First-principles data

Calculations on In3AlP3Sb (R3m) with r²SCAN+D3(BJ) (remark: doubtful: it includes the strain energy of another functional's geometry) yield an enthalpy of formation of -0.33 eV atom⁻¹.
Calculations on Pt₂CuZn (Pmmm, No. 47) with HSE06 yield an enthalpy of formation of -0.48 eV atom⁻¹.
With PET-MAD-S 1.6 (machine-learned potential), we obtain for Li6BiSb (P4/mmm) (1 + 1 superlattice) an enthalpy of formation of -0.68 eV atom⁻¹.
With HSE06, we obtain for YRhCuZn (F4̄3m, No. 216) an enthalpy of formation of -0.46 eV atom⁻¹.